Relaxed structures from a DFT study of Mo at the Σ9 (221)[1-10] symmetric tilt grain boundary in fcc Ir

They can include metastable forms and reference structures, such as a clean host or a free molecule. Learned potentials proposed many of the starting structures, and made any amorphous part.

A periodic cell (Ir151Mo), relaxed in r2SCAN with the first 24 atoms held:
152
Lattice="5.4376 8.1564 0 -5.4376 8.1564 0 0 0 24.9579" pbc="T T T"
Ir -3.399 6.175 0.545
Ir -0.68 6.175 0.545
Ir 2.039 6.175 0.545
Ir -0.68 14.331 0.545
Ir -4.758 8.354 1.165
Ir -2.039 8.355 1.165
Ir 0.68 8.355 1.165
Ir 3.399 8.355 1.165
Ir -0.68 2.534 1.722
Ir -3.399 10.689 1.722
Ir -0.68 10.69 1.722
Ir 2.039 10.69 1.722
Ir -2.039 6.612 23.236
Ir 0.68 6.612 23.236
Ir 3.399 6.612 23.236
Ir 0.68 14.768 23.236
Ir -0.68 4.277 23.792
Ir 2.039 4.277 23.792
Ir -0.68 12.433 23.792
Ir 2.039 12.433 23.792
Ir 0.68 2.096 24.413
Ir -2.039 10.253 24.413
Ir 0.68 10.253 24.413
Ir 3.399 10.253 24.413
Ir -2.039 4.755 2.403
Ir 0.68 4.754 2.397
Ir -2.039 12.912 2.406
Ir 0.679 12.91 2.397
Ir -3.401 7.018 3.056
Ir -0.677 7.019 3.054
Ir 2.04 7.022 3.054
Ir -0.68 15.178 3.054
Ir 0.682 1.139 3.681
Ir -2.039 9.294 3.664
Ir 0.678 9.296 3.681
Ir 3.398 9.296 3.678
Ir -0.678 3.394 4.308
Ir 2.04 3.395 4.308
Ir -0.682 11.552 4.309
Ir 2.038 11.551 4.308
Ir -2.039 5.663 4.979
Ir 0.671 5.669 4.956
Ir 3.397 5.657 4.979
Ir 0.687 13.826 4.956
Ir -3.396 7.946 5.605
Ir -0.681 7.945 5.605
Ir 2.037 7.943 5.606
Ir 4.761 7.942 5.606
Ir 0.683 2.034 6.241
Ir -2.038 10.198 6.247
Ir 0.677 10.191 6.241
Ir 3.399 10.191 6.244
Ir -0.676 4.277 6.878
Ir 2.049 4.271 6.89
Ir -0.689 12.428 6.889
Ir 2.037 12.434 6.879
Ir 0.69 6.542 7.496
Ir -2.038 6.564 7.505
Ir 3.4 6.567 7.505
Ir 0.671 14.699 7.498
Ir 2.034 8.834 8.173
Ir 4.764 8.834 8.173
Ir -3.383 8.851 8.173
Ir -0.694 8.85 8.173
Ir 0.698 2.931 8.801
Ir 0.661 11.089 8.8
Ir 3.399 11.088 8.807
Mo -2.04 11.075 8.866
Ir -3.404 5.208 9.421
Ir -0.675 5.208 9.421
Ir 2.047 5.2 9.417
Ir -0.688 13.357 9.417
Ir -4.752 7.485 10.074
Ir -2.039 7.468 10.072
Ir 0.674 7.485 10.074
Ir 3.398 7.475 10.067
Ir -0.683 1.536 10.763
Ir -3.393 9.682 10.753
Ir -0.685 9.682 10.753
Ir 2.042 9.694 10.762
Ir -2.039 3.879 11.306
Ir 0.684 3.884 11.318
Ir -2.038 12.027 11.32
Ir 0.674 12.041 11.319
Ir -3.401 6.06 11.93
Ir -0.678 6.059 11.93
Ir 2.04 6.065 11.932
Ir -0.682 14.222 11.932
Ir 0.68 1.994 13.026
Ir -2.039 10.133 13.027
Ir 3.399 10.148 13.026
Ir 0.681 10.15 13.026
Ir -3.401 7.962 13.643
Ir -0.678 7.962 13.642
Ir 2.039 7.968 13.64
Ir 4.757 7.968 13.64
Ir -2.041 5.628 14.199
Ir 0.679 5.625 14.199
Ir 3.396 5.633 14.204
Ir 0.676 13.781 14.198
Ir -0.681 3.406 14.885
Ir 2.04 3.403 14.881
Ir -0.684 11.56 14.88
Ir 2.037 11.562 14.886
Ir 0.679 1.138 15.534
Ir -2.04 9.291 15.536
Ir 0.678 9.294 15.534
Ir 3.397 9.295 15.534
Ir -3.399 7.018 16.158
Ir -0.68 7.018 16.157
Ir 2.038 7.021 16.156
Ir -0.679 15.178 16.156
Ir -2.04 4.763 16.782
Ir 0.68 4.764 16.785
Ir -2.039 12.922 16.784
Ir 0.678 12.92 16.784
Ir -0.68 2.495 17.454
Ir -3.399 10.652 17.454
Ir -0.681 10.652 17.454
Ir 2.039 10.651 17.454
Ir -4.758 8.366 18.081
Ir -2.04 8.365 18.081
Ir 0.679 8.366 18.081
Ir 3.398 8.366 18.082
Ir -3.399 6.12 18.718
Ir -0.68 6.12 18.718
Ir 2.039 6.12 18.718
Ir -0.68 14.277 18.718
Ir -2.039 3.874 19.355
Ir 0.68 3.874 19.355
Ir -2.039 12.03 19.355
Ir 0.679 12.03 19.355
Ir -0.68 1.588 19.982
Ir -3.399 9.745 19.982
Ir -0.68 9.745 19.982
Ir 2.039 9.745 19.982
Ir -4.759 7.477 20.654
Ir -2.04 7.476 20.652
Ir 0.679 7.477 20.654
Ir 3.398 7.477 20.653
Ir -3.4 5.221 21.279
Ir -0.68 5.221 21.279
Ir 2.039 5.22 21.279
Ir -0.681 13.377 21.279
Ir 0.68 2.946 21.902
Ir -2.039 11.102 21.902
Ir 0.68 11.102 21.901
Ir 3.399 11.102 21.902
Ir -3.397 8.837 22.554
Ir -0.68 8.837 22.554
Ir 2.04 8.837 22.555
Ir 4.759 8.837 22.554

A periodic cell (Ir151Mo), relaxed in r2SCAN with the first 24 atoms held:
152
Lattice="5.4376 8.1564 0 -5.4376 8.1564 0 0 0 24.9579" pbc="T T T"
Ir -3.399 6.175 0.545
Ir -0.68 6.175 0.545
Ir 2.039 6.175 0.545
Ir -0.68 14.331 0.545
Ir -4.758 8.354 1.165
Ir -2.039 8.355 1.165
Ir 0.68 8.355 1.165
Ir 3.399 8.355 1.165
Ir -0.68 2.534 1.722
Ir -3.399 10.689 1.722
Ir -0.68 10.69 1.722
Ir 2.039 10.69 1.722
Ir -2.039 6.612 23.236
Ir 0.68 6.612 23.236
Ir 3.399 6.612 23.236
Ir 0.68 14.768 23.236
Ir -0.68 4.277 23.792
Ir 2.039 4.277 23.792
Ir -0.68 12.433 23.792
Ir 2.039 12.433 23.792
Ir 0.68 2.096 24.413
Ir -2.039 10.253 24.413
Ir 0.68 10.253 24.413
Ir 3.399 10.253 24.413
Ir -2.04 4.755 2.401
Ir 0.68 4.756 2.399
Ir -2.04 12.912 2.403
Ir 0.678 12.912 2.399
Ir -3.399 7.019 3.054
Ir -0.678 7.019 3.054
Ir 2.04 7.02 3.056
Ir -0.68 15.177 3.056
Ir 0.678 1.141 3.675
Ir -2.04 9.291 3.685
Ir 0.681 9.297 3.675
Ir 3.398 9.297 3.677
Ir -0.679 3.396 4.304
Ir 2.038 3.398 4.306
Ir -0.68 11.554 4.306
Ir 2.037 11.553 4.305
Ir -2.04 5.663 4.972
Ir 0.681 5.661 4.972
Ir 3.397 5.662 4.983
Ir 0.677 13.817 4.972
Ir -3.401 7.947 5.601
Ir -0.677 7.948 5.601
Ir 2.04 7.948 5.603
Ir 4.757 7.948 5.603
Ir 0.683 2.04 6.239
Ir -2.039 10.194 6.22
Ir 0.676 10.196 6.239
Ir 3.398 10.195 6.239
Ir -0.678 4.285 6.875
Ir 2.042 4.282 6.889
Ir -0.684 12.438 6.889
Ir 2.036 12.441 6.875
Ir -2.038 6.574 7.499
Ir 0.672 6.576 7.49
Ir 3.4 6.563 7.511
Ir 0.688 14.732 7.489
Ir -3.392 8.849 8.171
Ir -0.686 8.848 8.17
Ir 2.037 8.836 8.172
Ir 4.76 8.837 8.172
Ir 0.683 2.936 8.803
Ir 0.676 11.092 8.804
Ir 3.398 11.091 8.806
Ir -2.04 11.1 8.873
Ir -3.401 5.213 9.414
Ir -0.679 5.212 9.413
Ir 2.054 5.189 9.455
Ir -0.696 13.346 9.457
Ir -4.755 7.469 10.051
Ir -2.04 7.479 10.069
Ir 0.675 7.468 10.051
Ir 3.399 7.48 10.076
Ir -0.679 1.538 10.761
Ir -3.408 9.702 10.753
Ir -0.67 9.701 10.755
Ir 2.039 9.694 10.76
Ir -2.04 3.883 11.323
Ir 0.671 3.868 11.298
Ir 0.687 12.025 11.299
Mo -2.04 12.141 11.448
Ir -3.396 6.061 11.923
Ir -0.683 6.061 11.923
Ir 2.005 6.1 11.93
Ir -0.647 14.257 11.93
Ir 0.688 1.974 13.023
Ir -2.038 10.121 13.004
Ir 0.674 10.13 13.023
Ir 3.399 10.135 13.028
Ir -3.404 7.942 13.652
Ir -0.675 7.941 13.652
Ir 2.046 7.968 13.662
Ir 4.751 7.968 13.663
Ir 3.397 5.596 14.149
Ir -2.042 5.612 14.192
Ir 0.672 5.623 14.204
Ir 0.683 13.778 14.203
Ir -0.679 3.395 14.884
Ir 2.042 3.395 14.872
Ir -0.685 11.551 14.872
Ir 2.036 11.551 14.885
Ir 0.681 1.131 15.537
Ir -2.04 9.279 15.534
Ir 0.677 9.287 15.536
Ir 3.398 9.299 15.553
Ir -3.398 7.009 16.159
Ir -0.68 7.009 16.158
Ir 2.041 7.01 16.157
Ir -0.682 15.166 16.157
Ir -2.039 4.755 16.785
Ir 0.683 4.756 16.784
Ir -2.039 12.916 16.776
Ir 0.676 12.913 16.784
Ir -0.678 2.49 17.456
Ir -3.397 10.648 17.45
Ir -0.681 10.648 17.45
Ir 2.037 10.646 17.456
Ir -4.757 8.36 18.082
Ir -2.04 8.36 18.081
Ir 0.678 8.36 18.082
Ir 3.398 8.359 18.084
Ir -3.399 6.113 18.719
Ir -0.679 6.114 18.719
Ir 2.039 6.115 18.718
Ir -0.68 14.271 18.718
Ir -2.039 3.87 19.357
Ir 0.68 3.87 19.356
Ir -2.039 12.028 19.353
Ir 0.679 12.027 19.356
Ir -0.68 1.584 19.983
Ir -3.4 9.74 19.98
Ir -0.679 9.74 19.98
Ir 2.038 9.741 19.983
Ir -4.758 7.473 20.653
Ir -2.04 7.474 20.651
Ir 0.679 7.473 20.653
Ir 3.398 7.473 20.654
Ir -3.4 5.217 21.28
Ir -0.68 5.217 21.279
Ir 2.039 5.218 21.281
Ir -0.681 13.374 21.281
Ir 0.681 2.943 21.901
Ir -2.039 11.1 21.898
Ir 0.68 11.099 21.901
Ir 3.399 11.099 21.902
Ir -3.397 8.835 22.553
Ir -0.68 8.835 22.553
Ir 2.04 8.835 22.555
Ir 4.759 8.835 22.555

A periodic cell (Ir151Mo), relaxed in r2SCAN with the first 24 atoms held:
152
Lattice="5.4376 8.1564 0 -5.4376 8.1564 0 0 0 24.9579" pbc="T T T"
Ir -3.399 6.175 0.545
Ir -0.68 6.175 0.545
Ir 2.039 6.175 0.545
Ir -0.68 14.331 0.545
Ir -4.758 8.354 1.165
Ir -2.039 8.355 1.165
Ir 0.68 8.355 1.165
Ir 3.399 8.355 1.165
Ir -0.68 2.534 1.722
Ir -3.399 10.689 1.722
Ir -0.68 10.69 1.722
Ir 2.039 10.69 1.722
Ir -2.039 6.612 23.236
Ir 0.68 6.612 23.236
Ir 3.399 6.612 23.236
Ir 0.68 14.768 23.236
Ir -0.68 4.277 23.792
Ir 2.039 4.277 23.792
Ir -0.68 12.433 23.792
Ir 2.039 12.433 23.792
Ir 0.68 2.096 24.413
Ir -2.039 10.253 24.413
Ir 0.68 10.253 24.413
Ir 3.399 10.253 24.413
Ir -2.04 4.758 2.402
Ir 0.68 4.758 2.403
Ir -2.04 12.915 2.401
Ir 0.679 12.914 2.401
Ir -3.399 7.021 3.054
Ir -0.679 7.023 3.056
Ir 2.04 7.021 3.054
Ir -0.679 15.178 3.058
Ir 0.677 1.143 3.676
Ir -2.041 9.299 3.68
Ir 0.681 9.3 3.679
Ir 3.4 9.299 3.676
Ir -0.681 3.398 4.305
Ir 2.039 3.399 4.307
Ir -0.68 11.55 4.29
Ir 2.038 11.556 4.307
Ir -2.041 5.668 4.975
Ir 0.68 5.668 4.976
Ir 3.398 5.668 4.974
Ir 0.678 13.824 4.974
Ir 4.758 7.948 5.605
Ir -3.388 7.962 5.587
Ir -0.679 7.955 5.605
Ir 2.03 7.963 5.588
Ir 0.682 2.038 6.243
Ir -2.037 10.201 6.244
Ir 0.678 10.2 6.243
Ir 3.396 10.195 6.242
Ir -0.679 4.288 6.877
Ir 2.041 4.287 6.876
Ir 2.038 12.444 6.877
Ir -0.68 12.457 6.894
Ir -2.04 6.574 7.5
Ir 0.682 6.573 7.5
Ir 3.407 6.561 7.516
Ir 0.673 14.719 7.516
Ir -3.41 8.819 8.17
Ir -0.679 8.844 8.176
Ir 2.051 8.818 8.169
Ir 4.758 8.84 8.175
Ir 0.682 2.936 8.804
Ir -2.032 11.111 8.805
Ir 0.672 11.111 8.804
Ir 3.396 11.092 8.803
Ir -3.416 5.22 9.423
Ir -0.681 5.215 9.417
Ir 2.055 5.219 9.424
Mo -0.68 13.344 9.457
Ir -4.769 7.462 10.066
Ir -2.041 7.485 10.07
Ir 0.681 7.485 10.069
Ir 3.408 7.463 10.066
Ir -0.68 1.537 10.761
Ir -3.391 9.723 10.754
Ir -0.679 9.716 10.756
Ir 2.031 9.723 10.754
Ir -2.033 3.887 11.311
Ir 0.671 3.887 11.312
Ir -2.059 12.047 11.322
Ir 0.699 12.046 11.322
Ir -3.399 6.064 11.931
Ir -0.68 6.065 11.925
Ir 2.039 6.064 11.931
Ir -0.68 14.203 11.952
Ir 0.685 1.981 13.022
Ir -2.027 10.119 13.026
Ir 0.669 10.12 13.027
Ir 3.394 10.138 13.023
Ir -3.4 7.955 13.647
Ir 2.04 7.955 13.647
Ir 4.758 7.968 13.643
Ir -0.68 7.938 13.656
Ir -2.04 5.615 14.198
Ir 0.675 5.615 14.197
Ir 3.392 5.617 14.203
Ir 0.682 13.773 14.204
Ir -0.681 3.393 14.883
Ir 2.04 3.392 14.88
Ir -0.681 11.547 14.885
Ir 2.036 11.548 14.88
Ir 0.679 1.132 15.536
Ir -2.041 9.283 15.539
Ir 0.679 9.282 15.539
Ir 3.397 9.288 15.536
Ir -3.4 7.01 16.158
Ir -0.68 7.008 16.162
Ir 2.04 7.011 16.158
Ir -0.68 15.167 16.153
Ir -2.041 4.754 16.784
Ir 0.68 4.754 16.784
Ir -2.038 12.911 16.783
Ir 0.678 12.911 16.782
Ir -0.68 2.488 17.456
Ir -3.399 10.645 17.455
Ir -0.68 10.643 17.456
Ir 2.038 10.644 17.455
Ir -4.759 8.359 18.081
Ir -2.04 8.358 18.082
Ir 0.679 8.358 18.083
Ir 3.398 8.359 18.081
Ir -3.399 6.114 18.719
Ir -0.68 6.112 18.719
Ir 2.039 6.114 18.718
Ir -0.68 14.271 18.719
Ir -2.04 3.869 19.356
Ir 0.679 3.869 19.356
Ir -2.039 12.025 19.356
Ir 0.679 12.025 19.356
Ir -0.68 1.583 19.982
Ir -3.399 9.74 19.982
Ir -0.68 9.739 19.983
Ir 2.039 9.74 19.982
Ir -4.759 7.473 20.653
Ir -2.04 7.472 20.654
Ir 0.679 7.473 20.654
Ir 3.398 7.473 20.653
Ir -3.4 5.217 21.279
Ir -0.681 5.217 21.28
Ir 2.039 5.217 21.279
Ir -0.68 13.374 21.279
Ir 0.68 2.943 21.902
Ir -2.039 11.099 21.902
Ir 0.68 11.099 21.902
Ir 3.399 11.1 21.902
Ir -3.398 8.835 22.554
Ir -0.679 8.835 22.555
Ir 2.04 8.835 22.554
Ir 4.758 8.835 22.554

A periodic cell (Ir151Mo), relaxed in r2SCAN with the first 24 atoms held:
152
Lattice="5.4376 8.1564 0 -5.4376 8.1564 0 0 0 24.9579" pbc="T T T"
Ir -3.399 6.175 0.545
Ir -0.68 6.175 0.545
Ir 2.039 6.175 0.545
Ir -0.68 14.331 0.545
Ir -4.758 8.354 1.165
Ir -2.039 8.355 1.165
Ir 0.68 8.355 1.165
Ir 3.399 8.355 1.165
Ir -0.68 2.534 1.722
Ir -3.399 10.689 1.722
Ir -0.68 10.69 1.722
Ir 2.039 10.69 1.722
Ir -2.039 6.612 23.236
Ir 0.68 6.612 23.236
Ir 3.399 6.612 23.236
Ir 0.68 14.768 23.236
Ir -0.68 4.277 23.792
Ir 2.039 4.277 23.792
Ir -0.68 12.433 23.792
Ir 2.039 12.433 23.792
Ir 0.68 2.096 24.413
Ir -2.039 10.253 24.413
Ir 0.68 10.253 24.413
Ir 3.399 10.253 24.413
Ir -2.041 4.754 2.4
Ir 0.681 4.753 2.4
Ir -2.039 12.911 2.403
Ir 0.679 12.911 2.404
Ir -3.399 7.02 3.056
Ir -0.68 7.013 3.061
Ir 2.041 7.02 3.056
Ir -0.68 15.178 3.054
Ir 0.68 1.139 3.678
Ir -2.04 9.297 3.678
Ir 0.681 9.297 3.678
Ir 3.398 9.296 3.678
Ir -0.68 3.394 4.303
Ir 2.04 3.392 4.304
Ir 2.036 11.549 4.305
Ir -0.68 11.55 4.311
Ir -2.041 5.661 4.972
Ir 0.679 5.661 4.971
Ir 3.4 5.661 4.977
Ir 0.676 13.818 4.977
Ir -3.398 7.947 5.605
Ir -0.679 7.943 5.582
Ir 2.039 7.947 5.604
Ir 4.758 7.947 5.602
Ir 0.682 2.038 6.242
Ir -2.039 10.194 6.246
Ir 0.68 10.194 6.247
Ir 3.397 10.194 6.242
Ir -0.68 4.283 6.878
Ir 2.03 4.291 6.859
Ir -0.68 12.431 6.889
Ir 2.048 12.447 6.859
Ir -2.035 6.566 7.502
Ir 0.678 6.565 7.502
Ir 3.396 6.563 7.506
Ir 0.683 14.719 7.506
Ir -3.394 8.833 8.174
Ir -0.678 8.845 8.177
Ir 2.037 8.832 8.174
Ir 4.759 8.837 8.175
Ir 0.684 2.932 8.801
Ir 3.394 11.089 8.801
Ir -2.022 11.061 8.856
Ir 0.661 11.061 8.856
Ir -3.412 5.182 9.415
Ir -0.68 5.208 9.422
Ir 2.051 5.182 9.415
Ir -0.68 13.362 9.422
Ir -4.755 7.474 10.072
Ir -2.041 7.481 10.07
Ir 0.682 7.482 10.069
Ir 3.396 7.474 10.073
Ir -0.68 1.542 10.759
Mo -0.68 9.647 10.797
Ir -3.404 9.693 10.761
Ir 2.045 9.693 10.761
Ir -2.042 3.886 11.313
Ir 0.681 3.886 11.313
Ir 0.674 12.05 11.322
Ir -2.033 12.05 11.324
Ir -3.395 6.073 11.929
Ir -0.68 6.067 11.926
Ir 2.034 6.073 11.929
Ir -0.68 14.229 11.932
Ir 0.684 1.985 13.024
Ir -2.046 10.133 13.019
Ir 0.688 10.133 13.019
Ir 3.397 10.142 13.025
Ir -3.401 7.962 13.648
Ir -0.68 7.98 13.617
Ir 2.04 7.963 13.648
Ir 4.758 7.965 13.644
Ir -2.037 5.63 14.195
Ir 0.674 5.629 14.196
Ir 3.397 5.62 14.197
Ir 0.677 13.777 14.197
Ir -0.681 3.406 14.882
Ir 2.029 3.414 14.893
Ir -0.681 11.557 14.878
Ir 2.047 11.57 14.893
Ir 0.68 1.139 15.536
Ir -2.037 9.292 15.532
Ir 0.676 9.293 15.531
Ir 3.397 9.296 15.535
Ir -3.398 7.018 16.157
Ir -0.68 7.016 16.159
Ir 2.039 7.018 16.156
Ir -0.68 15.174 16.156
Ir -2.04 4.764 16.785
Ir 0.68 4.764 16.785
Ir -2.038 12.919 16.783
Ir 0.678 12.918 16.784
Ir -0.68 2.494 17.456
Ir -3.398 10.649 17.455
Ir -0.68 10.649 17.451
Ir 2.038 10.649 17.455
Ir -4.758 8.364 18.081
Ir -2.04 8.364 18.082
Ir 0.679 8.364 18.082
Ir 3.398 8.364 18.081
Ir -3.398 6.12 18.72
Ir -0.68 6.117 18.717
Ir 2.038 6.12 18.72
Ir -0.68 14.276 18.719
Ir -2.04 3.872 19.356
Ir 0.68 3.872 19.355
Ir -2.039 12.029 19.355
Ir 0.679 12.029 19.355
Ir -0.68 1.587 19.982
Ir -3.399 9.744 19.983
Ir -0.68 9.743 19.98
Ir 2.039 9.744 19.983
Ir -4.758 7.476 20.654
Ir -2.04 7.476 20.655
Ir 0.68 7.477 20.654
Ir 3.398 7.476 20.654
Ir -3.399 5.22 21.28
Ir -0.68 5.221 21.277
Ir 2.039 5.22 21.28
Ir -0.68 13.376 21.279
Ir 0.68 2.945 21.902
Ir -2.039 11.101 21.901
Ir 0.68 11.101 21.901
Ir 3.399 11.101 21.901
Ir -3.398 8.837 22.555
Ir -0.679 8.837 22.554
Ir 2.04 8.837 22.555
Ir 4.759 8.836 22.555

A periodic cell (Ir151Mo), relaxed in r2SCAN with the first 24 atoms held:
152
Lattice="5.4376 8.1564 0 -5.4376 8.1564 0 0 0 24.9579" pbc="T T T"
Ir -3.399 6.175 0.545
Ir -0.68 6.175 0.545
Ir 2.039 6.175 0.545
Ir -0.68 14.331 0.545
Ir -4.758 8.354 1.165
Ir -2.039 8.355 1.165
Ir 0.68 8.355 1.165
Ir 3.399 8.355 1.165
Ir -0.68 2.534 1.722
Ir -3.399 10.689 1.722
Ir -0.68 10.69 1.722
Ir 2.039 10.69 1.722
Ir -2.039 6.612 23.236
Ir 0.68 6.612 23.236
Ir 3.399 6.612 23.236
Ir 0.68 14.768 23.236
Ir -0.68 4.277 23.792
Ir 2.039 4.277 23.792
Ir -0.68 12.433 23.792
Ir 2.039 12.433 23.792
Ir 0.68 2.096 24.413
Ir -2.039 10.253 24.413
Ir 0.68 10.253 24.413
Ir 3.399 10.253 24.413
Ir -2.039 4.756 2.404
Ir 0.68 4.756 2.403
Ir -2.04 12.909 2.409
Ir 0.679 12.913 2.402
Ir -3.398 7.022 3.057
Ir -0.68 7.022 3.057
Ir 2.04 7.022 3.057
Ir -0.68 15.178 3.057
Ir 0.679 1.137 3.677
Ir -2.039 9.295 3.68
Ir 0.681 9.293 3.677
Ir 3.399 9.296 3.683
Ir -0.681 3.395 4.305
Ir 2.036 3.393 4.308
Ir -0.677 11.55 4.307
Ir 2.04 11.551 4.305
Ir -2.04 5.663 4.977
Ir 0.682 5.665 4.978
Ir 3.398 5.656 4.95
Ir 0.676 13.821 4.979
Ir -3.399 7.947 5.606
Ir -0.678 7.947 5.606
Ir 2.041 7.945 5.611
Ir 4.756 7.944 5.61
Ir 0.689 2.045 6.224
Ir -2.039 10.195 6.245
Ir 0.67 10.201 6.225
Ir 3.399 10.191 6.241
Ir -0.677 4.279 6.88
Ir 2.044 4.29 6.882
Ir -0.684 12.446 6.882
Ir 2.036 12.435 6.88
Ir -2.038 6.564 7.51
Ir 0.68 6.564 7.507
Ir 3.4 6.59 7.548
Ir 0.681 14.721 7.507
Ir -3.401 8.831 8.176
Ir -0.676 8.83 8.176
Ir 2.049 8.824 8.191
Ir 4.75 8.825 8.192
Ir 0.673 2.915 8.797
Ir -2.039 11.083 8.802
Ir 0.685 11.07 8.797
Ir 3.398 11.087 8.802
Ir -3.401 5.203 9.424
Ir -0.677 5.202 9.424
Ir 2.053 5.221 9.427
Ir -0.694 13.377 9.426
Ir -4.758 7.467 10.076
Ir -2.039 7.469 10.078
Ir 0.68 7.466 10.076
Mo 3.398 7.478 10.106
Ir -0.686 1.534 10.757
Ir -3.402 9.688 10.757
Ir -0.675 9.689 10.757
Ir 2.046 9.691 10.758
Ir -2.039 3.875 11.309
Ir 0.684 3.881 11.307
Ir -2.039 12.023 11.306
Ir 0.675 12.038 11.307
Ir -3.402 6.049 11.936
Ir -0.678 6.049 11.937
Ir 2.05 6.024 11.945
Ir -0.692 14.181 11.944
Ir 0.683 1.99 13.022
Ir -2.038 10.141 13.024
Ir 0.678 10.147 13.022
Ir 3.4 10.148 13.03
Ir -3.4 7.963 13.638
Ir -0.68 7.962 13.639
Ir 2.044 7.964 13.628
Ir 4.753 7.964 13.629
Ir -2.041 5.63 14.205
Ir 0.672 5.636 14.221
Ir 3.397 5.627 14.211
Ir 0.683 13.792 14.221
Ir -0.681 3.403 14.882
Ir 2.037 3.402 14.883
Ir -0.68 11.558 14.883
Ir 2.037 11.56 14.883
Ir 0.677 1.135 15.531
Ir -2.04 9.294 15.534
Ir 0.681 9.291 15.531
Ir 3.398 9.293 15.533
Ir -3.397 7.022 16.16
Ir -0.682 7.022 16.159
Ir 2.039 7.021 16.155
Ir -0.68 15.177 16.155
Ir -2.039 4.763 16.785
Ir 0.679 4.763 16.785
Ir -2.04 12.918 16.784
Ir 0.68 12.919 16.785
Ir -0.68 2.494 17.454
Ir -3.399 10.65 17.454
Ir -0.68 10.65 17.454
Ir 2.039 10.65 17.454
Ir -4.759 8.366 18.082
Ir -2.04 8.366 18.081
Ir 0.68 8.366 18.082
Ir 3.398 8.367 18.082
Ir -3.399 6.12 18.719
Ir -0.68 6.12 18.719
Ir 2.039 6.121 18.718
Ir -0.681 14.277 18.718
Ir -2.039 3.874 19.356
Ir 0.679 3.874 19.355
Ir -2.039 12.029 19.355
Ir 0.68 12.03 19.355
Ir -0.68 1.589 19.983
Ir -3.399 9.746 19.982
Ir -0.68 9.745 19.983
Ir 2.039 9.745 19.983
Ir -4.758 7.477 20.653
Ir -2.04 7.477 20.653
Ir 0.679 7.477 20.653
Ir 3.398 7.477 20.653
Ir -3.4 5.221 21.279
Ir -0.68 5.221 21.279
Ir 2.038 5.22 21.278
Ir -0.681 13.377 21.278
Ir 0.68 2.945 21.902
Ir -2.039 11.101 21.902
Ir 0.681 11.102 21.902
Ir 3.399 11.102 21.902
Ir -3.398 8.837 22.555
Ir -0.679 8.837 22.555
Ir 2.039 8.837 22.555
Ir 4.759 8.837 22.555
